At the PBEsol on r²SCAN+rVV10 geometries level, a vacuum-separated ZrO2 (100) slab containing 6 cation planes and constructed from the non-centrosymmetric orthorhombic structure (space group Pca2_1) (polar axis c, 1×2 cell, bare, doped with 1 Ta for Zr and 1 N for O per 51 Å² cell, dopants in the middle layers) (remark: not checked against measurements; the doped film is only metastable) shows an E_sol (monoclinic TaON consumed, monoclinic ZrO2 released) of 0.571 eV per Ta and a size of the change in the vacuum-level discontinuity caused by doping of 0.03 eV.